* tetragonal MgBa8 (I4/mmm), neutral V_Ba defect (next to 13 Ba and 1 Mg), 27-atom simulation cell: OFR2 density of states within about 0.4 eV of the Fermi level 1.579 states/eV per atom
* triclinic ordered Ge1.5Si5.5C (P1): r²SCAN+SOC density of states within about 0.4 eV of the Fermi level 0.086 states/eV per atom
* D022 VAl3 (I4/mmm), Ir substituting for V, 1 in 9: HSE06 density of states within about 0.4 eV of the Fermi level 0.159 states/eV per atom
* rhombohedral CrTi3N4 (R-3m), neutral Ti_Cr defect, 32-atom simulation cell: HSE06 density of states within about 0.4 eV of the Fermi level 0.274 states/eV per atom, spin polarisation near the Fermi level -15.28 %, net spin moment of the cell 4.945 μB, largest spin moment on one atom 2.366 μB
* tetragonal IrBa2O4 (I4/mmm), K_Ba defect, on 1 of 10 sublattice sites: r²SCAN+SOC density of states within about 0.4 eV of the Fermi level 0.413 states/eV per atom
* orthorhombic Ni2Pd4Ge2Si (Amm2): PBEsol density of states within about 0.4 eV of the Fermi level 0.278 states/eV per atom
* rhombohedral Zr3Hf4C7 (R3m), neutral V_C defect (site 5 of 7), 42-atom simulation cell: PBEsol density of states within about 0.4 eV of the Fermi level 0.171 states/eV per atom
* Mg3Y2Cu (P63/mmc): AM05 density of states within about 0.4 eV of the Fermi level 1.040 states/eV per atom
* tetragonal Cu2V3 (I4/mmm): r²SCAN+rVV10 density of states within about 0.4 eV of the Fermi level 0.718 states/eV per atom
* tetragonal Ga4V2Mg (I4/mmm): SOGGA11 density of states within about 0.4 eV of the Fermi level 0.572 states/eV per atom
* HfTi3P2 (I4mm), neutral P vacancy (next to 4 Hf and 5 Ti), 30-atom cell: r2SCAN density of states within about 0.4 eV of the Fermi level 0.651 states/eV per atom
* cubic Bi3Yb4 (I-43d): PBEsol (remark: doubtful) density of states within about 0.4 eV of the Fermi level 8.672 states/eV per atom
* hexagonal MoNb2Zr3N6 (P-6m2): PBEsol density of states within about 0.4 eV of the Fermi level 0.439 states/eV per atom, shear modulus (Hill average) 158.7 GPa, Young's modulus (Hill average) 404.9 GPa, elastic constant C11 526.1 GPa, elastic constant C12 188.3 GPa, elastic constant C13 178.0 GPa
* rhombohedral Hf3Y5N8 (R-3m), neutral V_N defect (next to 3 Hf and 3 Y), 32-atom simulation cell: PBEsol density of states within about 0.4 eV of the Fermi level 0.226 states/eV per atom
* orthorhombic Y4AsTe3 (Cmmm), P_As defect, on 1 of 4 sublattice sites: vdW-DF3-opt2 density of states within about 0.4 eV of the Fermi level 0.456 states/eV per atom
* monoclinic Mo4VGe3 (C2/c), neutral v_Mo defect, 32-atom simulation cell: BEEF-vdW density of states within about 0.4 eV of the Fermi level 0.672 states/eV per atom